r2SCAN+rVV10 run on monoclinic P2O2Te (C2/c) finished: density = 3.69 g/cm³, energy above competing phases = 174 meV/atom, cohesive energy = 4.10 eV/atom
r²SCAN run on magnesite (MgCO3) (R-3c) finished: density = 3.04 g/cm³, energy above competing phases = -149 meV/atom, cohesive energy = 5.76 eV/atom [measured: density 2.96 g/cm³ (hexagonal, 293 K), cohesive energy 5.649 eV per atom (standard enthalpy of atomization)]
r2SCAN+rVV10 run on monoclinic Fe2ScSbS5 (C2/m) finished: density = 4.28 g/cm³, energy above competing phases = 76 meV/atom, cohesive energy = 4.47 eV/atom
r2SCAN+rVV10 run on monoclinic Mg2Sc2Te5 (C2/c) finished: density = 5.10 g/cm³, energy above competing phases = 41 meV/atom, cohesive energy = 3.95 eV/atom
r2SCAN+D4 run on C20H2O10N20Se18 (P-1) finished: density = 3.06 g/cm³, energy above competing phases = 499 meV/atom
r²SCAN run on orthorhombic Co2Hf2NbN5 (Cmc21) finished: density = 9.48 g/cm³, energy above competing phases = 104 meV/atom, cohesive energy = 6.31 eV/atom
r²SCAN run on triclinic Al3NbO6 (P1) finished: density = 4.49 g/cm³, energy above competing phases = 51 meV/atom, cohesive energy = 6.50 eV/atom
r²SCAN run on tetragonal Mn2Ir (P4/mmm) finished: density = 11.98 g/cm³, energy above competing phases = 65 meV/atom, cohesive energy = 4.87 eV/atom, states at Fermi level = 0.42 per eV per atom
r²SCAN run on rock-salt ZrN (Fm-3m) finished: density = 7.25 g/cm³, energy above competing phases = 16 meV/atom, cohesive energy = 7.18 eV/atom, states at Fermi level = 0.32 per eV per atom [measured: density 7.09 g/cm³ (cubic, 298 K), cohesive energy 335 kcal/mol]
r²SCAN run on monoclinic LiBa3RuNb4O15 (Cm) finished: density = 5.92 g/cm³, energy above competing phases = 48 meV/atom, cohesive energy = 6.27 eV/atom
r²SCAN run on orthorhombic Ti3Si (Cmcm) finished: density = 4.40 g/cm³, cohesive energy = 5.16 eV/atom, states at Fermi level = 0.959 per eV per atom
r²SCAN run on NbMnAuSnSi (P21/m) finished: density = 9.39 g/cm³, energy above competing phases = 267 meV/atom, cohesive energy = 4.35 eV/atom, states at Fermi level = 0.47 per eV per atom
r2SCAN+U+rVV10 run on orthorhombic FeReF7 (Pmmm) finished: density = 5.24 g/cm³, energy above competing phases = 181 meV/atom
r²SCAN run on ZnCo3N4 (P-43m) finished: density = 6.03 g/cm³, energy above competing phases = 244 meV/atom, cohesive energy = 4.14 eV/atom, states at Fermi level = 0.56 per eV per atom
r²SCAN run on cubic LiHfPtGa (F-43m) finished: density = 12.17 g/cm³, cohesive energy = 5.02 eV/atom
r²SCAN run on Mn4Te5 (I4/m) finished: density = 6.04 g/cm³, cohesive energy = 3.16 eV/atom, states at Fermi level = 0.303 per eV per atom